[rev-vdW-DF2] (101) surface of α-cristobalite SiO₂ with 4.9 Q³ silanols/nm², band of the C-C stretch of CH3 bonded to C (mixed with the skeletal bend at C bonded to three C and Hf; one mode per cell) at the reacting site after the step O-H* + Hf(MeCp)2Me(OMe) → O-Hf(MeCp)2(OMe)* + CH4, 1.6 nm² cell (remark: not checked against measurements; the product may have lower forms): surface-normal component of the infrared intensity per cell = 0.1 km/mol